Computed values

With r2SCAN + harmonic transition-state theory, we obtain for an added sulfur atom in amorphous Ti37Al27C36 (avg. over cells, w/o tunneling) (remark: not checked against measurements; a site's energy may be too low, if the glass itself settled; a cell of the glass isn't fully settled; the settled glass's own saddles weren't calculated, which makes the barrier unsure; a most stable site has a host atom moved to another place, and a lower one may have been missed; mostly host atoms move at a saddle, so the prefactor is poor; the glass itself settled at a site, which makes this unsure; for H in metallic glasses such barriers are mostly above the measured ones; a learned potential made the glass; may be off by several orders of magnitude) a log₁₀(D/m² s⁻¹) at 25 °C of -44.3, a log₁₀(D/m² s⁻¹) at 100 °C of -36.8 and a log₁₀(D/m² s⁻¹) at 400 °C of -23.3.
Calculations on S(i) diffusion in Mo2C [Pbcn, orthorhombic] (S on the C site with that atom kicked out in the ground state, along the fastest diffusion direction, [001]) with r2SCAN+rVV10 + harmonic transition-state theory on rescaled r2SCAN geometries and vibrations (remark: not checked against measurements; the lowest interstitial has a host atom off its site, which may take a high barrier to reach; in the undisturbed crystal it would dissolve less, bind to vacancies more strongly and perhaps move faster; one saddle of the network is mostly a move of host atoms, with an assumed prefactor; most of the impurity would be trapped at vacancies, so a measured diffusivity would be lower; reaching this path from the most stable site may cost more) yield a log₁₀ D (D in m²/s) at 100 °C of -22.4, a log₁₀ D (D in m²/s) at 400 °C of -15.4, a log₁₀ D (D in m²/s) at 800 °C of -12.2, a diffusion activation energy Q (from the slope of the Arrhenius plot at 400 °C) of 1.15 eV and a base-10 logarithm of the Arrhenius prefactor for diffusion in m²/s at 400 °C of -6.9.
Calculations on C(i) diffusion in Re [P63/mmc, hexagonal] (along [001], the slowest diffusion direction) with r2SCAN + harmonic transition-state theory (remark: this method missed its lab check on diffusivities) yield a log₁₀ D (D in m²/s) at 100 °C of -44.3, a log₁₀ D (D in m²/s) at 400 °C of -27.2, a log₁₀ D (D in m²/s) at 800 °C of -19.2, a diffusion activation energy Q (from the slope of the Arrhenius plot at 400 °C) of 2.86 eV and a base-10 logarithm of the Arrhenius prefactor for diffusion in m²/s at 400 °C of -5.8.
Calculations on C(i) diffusion in Ta [P42/mnm, tetragonal] (slowest diffusion direction, almost isotropic) with r2SCAN+rVV10 + harmonic transition-state theory on rescaled r2SCAN geometries and vibrations (remark: the same calculation in r2SCAN missed its lab check on diffusivities) yield a log₁₀ D (D in m²/s) at 100 °C of -20.2, a log₁₀ D (D in m²/s) at 400 °C of -13.8, a log₁₀ D (D in m²/s) at 800 °C of -11.0, a diffusion activation energy Q (from the slope of the Arrhenius plot at 400 °C) of 1.03 eV and a base-10 logarithm of the Arrhenius prefactor for diffusion in m²/s at 400 °C of -6.1.
With PBEsol + harmonic transition-state theory on rescaled r2SCAN geometries and vibrations, we obtain for an extra F atom in amorphous W4N (mean over cells, no tunneling) (remark: not checked against measurements; a most stable site has a host atom moved to another place, and a lower one may have been missed; an unconverged hop may be higher; the glass itself settled at a site, which makes this unsure; a cell of the glass isn't fully settled; the settled glass's own saddles weren't calculated, which makes the barrier unsure; for H in metallic glasses such barriers are mostly above the measured ones; a learned potential made the glass; may be off by several orders of magnitude) a log₁₀(D/m² s⁻¹) at 25 °C of -48.5, a log₁₀(D/m² s⁻¹) at 100 °C of -40.0 and a log₁₀(D/m² s⁻¹) at 400 °C of -25.1.
Calculations on Cl(i) diffusion in AlTi2N [P63/mmc, hexagonal] (along [001], the slowest diffusion direction) with r2SCAN + harmonic transition-state theory (remark: not checked against measurements; one saddle of the network is mostly a move of host atoms, with an assumed prefactor; most of the impurity would be trapped at vacancies, so a measured diffusivity would be lower) yield a log₁₀ D (D in m²/s) at 100 °C of -75.3, a log₁₀ D (D in m²/s) at 400 °C of -44.2, a log₁₀ D (D in m²/s) at 800 °C of -29.8, a diffusion activation energy Q (from the slope of the Arrhenius plot at 400 °C) of 5.17 eV and a base-10 logarithm of the Arrhenius prefactor for diffusion in m²/s at 400 °C of -5.5.